Calculations on the (110) surface of NiCu4Al5 (P4/mmm) (8.3 Å film) with DFT-LDA (remark: doubtful: it includes the strain energy of another functional's geometry) yield a surface energy γ of 1.26 J/m².
Calculations on the F_O defect (5-fold site) in Rb2Sb2Al2O7 (P-3m1) (1 in 14) with PBE0 (remark: doubtful) yield a theoretical max. energy gap near EF of 2.247 eV.